| crystal | symmetry | functional | result |
|---|---|---|---|
| Fe<sub>2</sub>Al<sub>9</sub> | P2<sub>1</sub>/c, monoclinic | r2SCAN meta-GGA | mean linear thermal expansion at 300 K 15.6 ppm/K; fully quasi harmonic thermal expansion at 300 K 18.0 ppm/K; electrons part of thermal expansion -0.2 ppm/K; mean Gruneisen parameter at 300 K 1.83; thermal pressure at 300 K 4.5 MPa/K; zero point swelling 0.77 % of volume |
| Cu<sub>2</sub>HgSiS<sub>4</sub> | I-42m, tetragonal | r2SCAN meta-GGA | mean linear thermal expansion at 300 K 10.2 ppm/K; mean linear thermal expansion from 300 to 1000 K 11.1 ppm/K; fully quasi harmonic thermal expansion at 300 K 10.7 ppm/K; mean Gruneisen parameter at 300 K 1.25; thermal pressure at 300 K 2.4 MPa/K; zero point swelling 0.61 % of volume |